DFT results

Calculations on diffusion of Pt along the fcc Rh Σ5 (310)[001] symmetric tilt GB with RPBE (remark: the same calculation in r2SCAN missed its lab check) yield an energy of the substitutional Pt above the most stable state of Pt there of 0.00 eV, an energy of the pair of substitutional Pt and a vacancy on Rh sites above the most stable state of Pt there of 1.11 eV and an energy of the Pt interstitial or interstitialcy above the most stable state of Pt there of 0.99 eV.